Simulation summary

RPBE//r2SCAN+rVV10 gives initially bare monoclinic WO3(001), after replacing 0.9 O per nm² by S (1.08 nm² cell) a ΔE_vac vs. the unmodified surface (referenced to the potential deep in the slab) of -0.20 eV.